DFT results

formula  symmetry  theory  density [g/cm³]  mean distance to the nearest neighbour [Å]  lattice constant a [Å]  lattice constant b [Å]  lattice constant c [Å]  β of the conventional cell [°]
Al₂Sn₂TeSe  P2/m, No. 10  r²SCAN+rVV10  4.540  2.589  7.206  4.200  12.29  101.7